DFT results

r2SCAN+D4 run on cadmium dihydroxide (Fdd2, no. 43) finished: density = 5.29 g/cm³, formation energy with respect to competing phases = 28 meV atom⁻¹; vs experiment: Cd(OH)2 (phase not stated): density 4.79 g/cm³ (288 K, listed as trigonal or amorphous)
r2SCAN+rVV10 run on Cs2KGaF6 (Fm-3m, no. 225) finished: density = 4.60 g/cm³, formation energy with respect to competing phases = -53 meV atom⁻¹, cohesive energy = 4.23 eV/atom
r²SCAN run on Pa2InGe2 (P4/mbm, no. 127) finished: density = 10.63 g/cm³, formation energy with respect to competing phases = 108 meV atom⁻¹, cohesive energy = 4.93 eV/atom, electronic density of states at the Fermi level N(E_F) = 1.02 per eV per atom
r2SCAN+D4 run on Si2H5Cl2 (P1, no. 1) finished: density = 1.31 g/cm³
r²SCAN run on RbAg3Se2 (C2/m, no. 12) finished: density = 6.24 g/cm³, formation energy with respect to competing phases = -15 meV atom⁻¹, cohesive energy = 2.92 eV/atom
r²SCAN run on Ca2RhAu (Fm-3m, no. 225) finished: density = 7.36 g/cm³, formation energy with respect to competing phases = 85 meV atom⁻¹, cohesive energy = 3.81 eV/atom, electronic density of states at the Fermi level N(E_F) = 0.33 per eV per atom
r²SCAN run on NiTcO3 (R-3) finished: density = 6.60 g/cm³, formation energy with respect to competing phases = 16 meV atom⁻¹, cohesive energy = 5.34 eV/atom
r2SCAN+U+rVV10 run on K3Fe8F24 (Pm-3m, no. 221) finished: density = 3.41 g/cm³, formation energy with respect to competing phases = 24 meV atom⁻¹, electronic density of states at the Fermi level N(E_F) = 0.49 per eV per atom
GGA-PBEsol run on LiHgMoO4 (P-1, no. 2) finished: density = 5.80 g/cm³
GGA-PBE run on ordered Cs0.5K0.5Cl (R-3m, no. 166) finished: density = 2.65 g/cm³, formation energy with respect to competing phases = 13 meV atom⁻¹, cohesive energy = 3.10 eV/atom
r²SCAN run on half-Heusler CePtBi finished: density = 11.16 g/cm³, formation energy with respect to competing phases = -97 meV atom⁻¹, cohesive energy = 5.10 eV/atom
r2SCAN+U+rVV10 run on CsCrF3 (C2/c, no. 15) finished: density = 4.33 g/cm³, formation energy with respect to competing phases = 96 meV atom⁻¹
r²SCAN run on CsCl-type caesium auride (Pm-3m, no. 221) finished: density = 7.01 g/cm³, formation energy with respect to competing phases = -23 meV atom⁻¹, cohesive energy = 2.41 eV/atom; vs experiment: density 7.065 g/cm³ (CsCl type)
GGA-PBE run on Mg4Mo3O13 (P-43m, no. 215) finished: density = 1.61 g/cm³, formation energy with respect to competing phases = 96 meV atom⁻¹, cohesive energy = 5.54 eV/atom
r²SCAN run on Li3Fe5S8 (P-4) finished: density = 2.97 g/cm³, cohesive energy = 4.07 eV/atom
GGA-PBE run on TaPd (P4/nmm, no. 129) finished: density = 14.27 g/cm³, formation energy with respect to competing phases = -17 meV atom⁻¹, cohesive energy = 6.29 eV/atom, electronic density of states at the Fermi level N(E_F) = 0.55 per eV per atom
r2SCAN+U run on LiLa2FeO6 (R-3, no. 148) finished: density = 6.43 g/cm³, formation energy with respect to competing phases = -30 meV atom⁻¹
r2SCAN+U+rVV10 run on AgPdMoCl6 (P21212, no. 18) finished: density = 4.26 g/cm³
r2SCAN+D4 run on butter of arsenic (R-3, no. 148) finished: density = 2.42 g/cm³, formation energy with respect to competing phases = 20 meV atom⁻¹
GGA-PBE run on CsInSe2 (C2, no. 5) finished: density = 4.54 g/cm³, formation energy with respect to competing phases = 59 meV atom⁻¹, cohesive energy = 2.97 eV/atom
r2SCAN+rVV10 run on Ba8Bi4H2O (I4/mmm) finished: density = 6.21 g/cm³, formation energy with respect to competing phases = 6 meV atom⁻¹, cohesive energy = 3.73 eV/atom
revPBE+D3 run on C5H4OS2 (P21, no. 4) finished: density = 1.63 g/cm³
r²SCAN run on LaNiPt4 (P6/mmm, no. 191) finished: density = 15.17 g/cm³, formation energy with respect to competing phases = 14 meV atom⁻¹, cohesive energy = 5.98 eV/atom, electronic density of states at the Fermi level N(E_F) = 0.58 per eV per atom
r²SCAN run on La2Hf2N7 (C2/m) finished: density = 7.06 g/cm³, cohesive energy = 6.01 eV/atom
r²SCAN run on CsNaZnO2 (C2/c, no. 15) finished: density = 5.09 g/cm³, formation energy with respect to competing phases = -13 meV atom⁻¹, cohesive energy = 3.28 eV/atom
r2SCAN+rVV10 run on sodium hexabromorhenate(IV) (Fm-3m, no. 225) finished: density = 4.50 g/cm³, cohesive energy = 3.07 eV/atom
r2SCAN+rVV10 run on ZnSi(OH)6 (P21, no. 4) finished: density = 3.41 g/cm³, formation energy with respect to competing phases = 14 meV atom⁻¹, cohesive energy = 4.26 eV/atom
r²SCAN run on Be2B2O5 (I-42m) finished: density = 2.27 g/cm³, cohesive energy = 6.45 eV/atom
r2SCAN+U+rVV10 run on CsMnF4 (Pbam, no. 55) finished: density = 4.50 g/cm³, formation energy with respect to competing phases = -21 meV atom⁻¹
r²SCAN run on KAgO (I4/mmm, no. 139) finished: density = 4.11 g/cm³, cohesive energy = 3.07 eV/atom; vs experiment: KAgO (tetragonal, I-4): density 4.04 g/cm³ (X-ray density)
GGA-PBE run on NiGeSe (P213, no. 198) finished: density = 6.99 g/cm³, formation energy with respect to competing phases = 10 meV atom⁻¹, cohesive energy = 3.99 eV/atom, electronic density of states at the Fermi level N(E_F) = 0.19 per eV per atom
r2SCAN+U run on CrSbF8 (C2221, no. 20) finished: density = 3.79 g/cm³, formation energy with respect to competing phases = 0 meV atom⁻¹